Computed values

W substituting for Ni at the Σ3 (112)[1-10] symmetric tilt grain boundary in NiAl with the CsCl structure, solute concentration at the boundary of 1 atom/0.80 nm² by RPBE (remark: not checked against measurements) -> energy of the solute at its most stable segregation site minus that on a substitutional site in bulk NiAl -0.40 eV